First-principles data

Ce(HPO3)2 [P-3m1]
functional: r2SCAN+rVV10
E_f: -2.3 eV/atom

BaYF5 [C2/c]
functional: DFT (r2SCAN)
E_f: -4.4 eV/atom

Ca8AgSn2 [C2/m]
functional: DFT (r2SCAN)
E_f: -0.4 eV/atom

Zr3CoNiRhAl3 [P-6]
functional: DFT (r2SCAN)
E_f: -0.7 eV/atom

Sc5Ir4Pd [P4/mmm]
functional: DFT (r2SCAN)
E_f: -1.1 eV/atom

KGaSnS4 [P-1]
functional: r2SCAN+rVV10
E_f: -0.9 eV/atom

Ca3Pd2Zn2 [Pbcm]
functional: DFT (r2SCAN)
E_f: -0.6 eV/atom

vacancy-ordered double perovskite rubidium hexabromotitanate(IV)
functional: r2SCAN+rVV10
E_f: -1.7 eV/atom
measured: formation enthalpy = -1517 kJ/mol, or -1.747 eV/atom